formula, case, functional, remark, result
Pca2_1 ZrO2 (110) slab in vacuum (8 cation layers), "polar axis along c, 1 H2O adsorbed on each surface per 37 Å² cell", r²SCAN on r²SCAN+rVV10 geometries, the same calculation in r2SCAN+rVV10 missed its lab check, "γ_surf (mean of both faces, relative to the crystal and free H2O at 0 K) 0.76 J m-2; E_ads per H2O on the clean slab (negative if exothermic) -2.084 eV"
free-standing (112) slab of tetragonal (P42/nmc) HfO2 with 8 cation layers, "HCl adsorbed on both surfaces at 1 per 36 Å² each, indexed to lattice parameters 3.6, 3.6 and 5.2 Å", PBEsol on r²SCAN+rVV10 geometries, not checked against measurements; it may have no barrier to the lower form; only metastable, "γ_surf (mean of both faces, relative to the crystal and free HCl at 0 K) 0.55 J m-2; excess energy over the bulk monoclinic (P21/c) polymorph and free HCl molecules at 0 K 290.2 meV per cation; E_ads per HCl on the clean slab (negative if exothermic) -2.623 eV"